Calculated properties

According to transition-state theory on RPBE with r2SCAN+rVV10's prefactor, a single magnesium adatom at an A-type step, with its square microfacet, on Al(111) (remark: the same calculation in r2SCAN+rVV10 missed its lab check on barriers; the prefactor is assumed, and may be tenfold off) has a rate per path of descending the step by exchange (25 °C) of 3.4e+10 s⁻¹ and a rate per path of descending the step by exchange (100 °C) of 7.3e+10 s⁻¹. At the transition-state theory on PBEsol level, Pd/Ti(0001) (single adatom, B step, triangular microfacet) (remark: the same calculation in r2SCAN+rVV10 missed its lab check on barriers; the prefactor is assumed, and may be tenfold off) shows a rate per path of descending the step by exchange (25 °C) of 1.7e+07 s⁻¹, a rate per path of descending the step by exchange (100 °C) of 1.8e+08 s⁻¹, a rate per path of descending the step by exchange (250 °C) of 2.7e+09 s⁻¹ and a rate per path of descending the step by exchange (400 °C) of 1.2e+10 s⁻¹. According to transition-state theory on r2SCAN+rVV10, a single Ag adatom at a densely packed step edge of Au(100) (remark: this method missed its lab check on barriers; the prefactor is assumed, and may be tenfold off) has a rate per path of descending the step by exchange (25 °C) of 850 s⁻¹, a rate per path of descending the step by exchange (100 °C) of 69000 s⁻¹, a rate per path of descending the step by exchange (250 °C) of 1e+07 s⁻¹ and a rate per path of descending the step by exchange (400 °C) of 1.7e+08 s⁻¹. At the transition-state theory on r2SCAN+rVV10 with RPBE's prefactor level, a single niobium adatom at an A-type step, with its square microfacet, on Co(0001) (remark: this method missed its lab check on barriers; the prefactor is assumed, and may be tenfold off) shows a rate per path of descending the step by exchange (25 °C) of 1.3e+08 s⁻¹, a rate per path of descending the step by exchange (100 °C) of 9.4e+08 s⁻¹, a rate per path of descending the step by exchange (250 °C) of 9.1e+09 s⁻¹ and a rate per path of descending the step by exchange (400 °C) of 3.2e+10 s⁻¹. According to transition-state theory on r2SCAN+rVV10, Au/Mg(0001) (single adatom, B step, triangular microfacet) (remark: this method missed its lab check on barriers; the adatom is metastable, as it's lower once it enters or rearranges the surface; the prefactor is assumed, and may be tenfold off; only a scale, as the barrier is under 3 kT) has a rate per path of descending the step by exchange (25 °C) of 7e+11 s⁻¹, a rate per path of descending the step by exchange (100 °C) of 8.2e+11 s⁻¹, a rate per path of descending the step by exchange (250 °C) of 9.7e+11 s⁻¹ and a rate per path of descending the step by exchange (400 °C) of 1.1e+12 s⁻¹.